At the r²SCAN level, BaLaScO$_{4}$ (I4mm) shows a rate of change of the band gap with pressure of -13.6 meV/GPa, a calculated bandgap volume deformation potential α$_{V}$ of 1.73 eV, a calculated volume deformation potential of the minimum direct band gap of 1.03 eV and a bulk modulus B of 127 GPa.
At the r²SCAN level, Ba$_{4}$HfRu$_{3}$O$_{12}$ (R$\bar{3}$m) shows a rate of change of the band gap with pressure of -11.6 meV/GPa, a calculated bandgap volume deformation potential α$_{V}$ of 1.53 eV, a calculated volume deformation potential of the minimum direct band gap of 1.42 eV, a volume dependence of the magnetic moment, ∂ln m/∂ln V of 0.63 and a bulk modulus B of 132 GPa.
At the r²SCAN level, SrAuO2 (C2/m) shows a rate of change of the band gap with pressure of 0.8 meV/GPa, a calculated bandgap volume deformation potential α$_{V}$ of -0.07 eV, a calculated volume deformation potential of the minimum direct band gap of -1.54 eV and a bulk modulus B of 91.5 GPa.
According to r2SCAN+rVV10, AgAlSe$_{2}$ (silver aluminum diselenide) (P$\bar{4}$m2) has a rate of change of the band gap with pressure of 54.5 meV/GPa, a calculated bandgap volume deformation potential α$_{V}$ of -3.42 eV, a calculated volume deformation potential of the minimum direct band gap of -3.42 eV and a bulk modulus B of 62.7 GPa.
At the r²SCAN level, SrAlB3O6F2 (P21/c) shows a rate of change of the band gap with pressure of 61.9 meV/GPa, a calculated bandgap volume deformation potential α$_{V}$ of -3.63 eV, a calculated volume deformation potential of the minimum direct band gap of -3.55 eV and a bulk modulus B of 58.6 GPa.
According to r²SCAN, Hg2Ta2O7 (Fd-3m) has a rate of change of the band gap with pressure of 20.7 meV/GPa, a calculated bandgap volume deformation potential α$_{V}$ of -3.67 eV, a calculated volume deformation potential of the minimum direct band gap of -5.24 eV and a bulk modulus B of 177 GPa.
According to r2SCAN+rVV10, Mg(XeF$_{2}$)$_{2}$(AsF$_{6}$)$_{2}$ (Pbam) has a rate of change of the band gap with pressure of -40.0 meV/GPa, a calculated bandgap volume deformation potential α$_{V}$ of 0.55 eV, a calculated volume deformation potential of the minimum direct band gap of 0.60 eV and a bulk modulus B of 13.8 GPa.
According to r2SCAN+rVV10, Ba$_{2}$Te$_{2}$S$_{5}$ (P$\bar{1}$) has a rate of change of the band gap with pressure of -99.7 meV/GPa, a calculated bandgap volume deformation potential α$_{V}$ of 2.34 eV, a calculated volume deformation potential of the minimum direct band gap of 2.54 eV and a bulk modulus B of 23.5 GPa.
According to r²SCAN, Ce$_{2}$O$_{2}$Te (cerium oxytelluride) (I4/mmm) has a rate of change of the band gap with pressure of -55.2 meV/GPa, a calculated bandgap volume deformation potential α$_{V}$ of 3.83 eV, a calculated volume deformation potential of the minimum direct band gap of 2.80 eV, a volume dependence of the magnetic moment, ∂ln m/∂ln V of 0.09 and a bulk modulus B of 69.4 GPa.
According to r²SCAN, CaYCuS$_{3}$ (Cmcm) has a rate of change of the band gap with pressure of -8.7 meV/GPa, a calculated bandgap volume deformation potential α$_{V}$ of 0.53 eV, a calculated volume deformation potential of the minimum direct band gap of -0.41 eV and a bulk modulus B of 60.9 GPa.
According to r²SCAN, CaGeN2 (I-42d) has a rate of change of the band gap with pressure of 36.6 meV/GPa, a calculated bandgap volume deformation potential α$_{V}$ of -4.06 eV, a calculated volume deformation potential of the minimum direct band gap of -4.06 eV and a bulk modulus B of 111 GPa.
According to r2SCAN+rVV10, SbS$_{24}$I$_{3}$ (R3m) has a rate of change of the band gap with pressure of -148 meV/GPa, a calculated bandgap volume deformation potential α$_{V}$ of 1.61 eV, a calculated volume deformation potential of the minimum direct band gap of 1.74 eV and a bulk modulus B of 10.9 GPa.